First-principles data

monoclinic HfO$_2$, Lu$_{Hf}$–Cu$_{i}$ center, charge -1, spin 1/2, about C1 symmetry, nucleus: Hf with 7 O at 2.07 to 2.28 Å and 1 Cu at 2.69 Å, 2.69 Å from the atom with the most spin by r2SCAN on HSE06 geometries (remark: hardly checked against measurements for such a metal; this charge is never the stable one; the orbital term is left out, and may be large; the isotropic part lacks core polarization) -> A$_{iso}$(¹⁷⁷Hf) -5.66 MHz, axial part (A∥ − A$_{iso}$)/2 of the ¹⁷⁷Hf hyperfine tensor 3.03 MHz
HfZrO$_4$ in Pc, #7, C$_{O}$–F$_{O}$ center, polar orthorhombic phase, Hf and Zr in alternate (001) planes, charge -2, spin 1/2, on the O site with 1 Hf and 2 Zr at a mean 2.11 Å and the O site with 2 Hf and 2 Zr at a mean 2.19 Å, about C1 symmetry, nucleus: Hf with 7 O at 2.05 to 2.26 Å, 3.23 Å from the atom with the most spin by DD-PBE0 on HSE06 geometries (remark: hardly checked against measurements for such a metal; the isotropic part lacks core polarization) -> A$_{iso}$(¹⁷⁷Hf) -7.85 MHz, axial part (A∥ − A$_{iso}$)/2 of the ¹⁷⁷Hf hyperfine tensor 2.96 MHz
HfSiO$_4$ in I4$_1$/amd, #141, Mn$_{Hf}$, charge 0, spin 3/2, about C2v symmetry, nucleus: Hf with 8 O at 2.09 to 2.27 Å, 3.47 Å from the atom with the most spin, mean of 2 alike by PBEsol on HSE06 geometries (remark: hardly checked against measurements for such a metal; the isotropic part lacks core polarization) -> A$_{iso}$(¹⁷⁷Hf) 2.25 MHz, axial part (A∥ − A$_{iso}$)/2 of the ¹⁷⁷Hf hyperfine tensor 0.23 MHz